r²SCAN gives a Ga atom (bonded to 4 O; 3.96 Å from the defect) at an O vacancy (charge 0; the missing O was bonded to 1 In, 2 Ga and 1 Zn; nearest metals In at 1.2 Å, Ga at 1.7 Å, Ga at 2.3 Å, Zn at 2.6 Å and In at 3.6 Å) in amorphous InGaZnO4 generated with a cooling rate of 270 K/ps (remark: not checked against measurements; a learned potential made the glass; with the core hole its sign may differ) a ΔEB(Ga 1s, initial state) with respect to the pristine-film Ga average of 0.26 eV and a defect-induced initial-state shift in the Ga 1s binding energy of the same atom of -0.09 eV.